GGA-PBEsol predicts that the Al vacancy on Al-terminated D023 Al3Zr(001) (ideal cut, lowest-energy termination) (remark: not checked against measurements; this ideal face wouldn't be stable in equilibrium) has a ΔE_f^eff vs. stoichiometric bulk at 300 °C of 0.43 eV.

RPBE predicts that a vacancy on the Ni sublattice in Ni3Si (#221) (remark: the same calculation in r2SCAN missed its lab check on diffusion in compounds; uses lower magnetic states in which it wasn't relaxed) has a defect formation energy (effective), E_f^eff, for the on-stoichiometry crystal at 300 °C of 1.33 eV.

GGA-PBEsol predicts that the Al adatom on Al/Ni-terminated D513 Ni2Al3(01-11) (ideal cut, lowest-energy termination) (remark: not checked against measurements; this ideal face wouldn't be stable in equilibrium) has a ΔE_f^eff vs. stoichiometric bulk at 300 °C of 0.28 eV.

GGA-PBEsol gives interstitial Ni in Ni5Al3 (#65) (cell chosen so that a < b) (remark: not checked against measurements) a defect formation energy (effective), E_f^eff, for the on-stoichiometry crystal at 300 °C of 3.69 eV.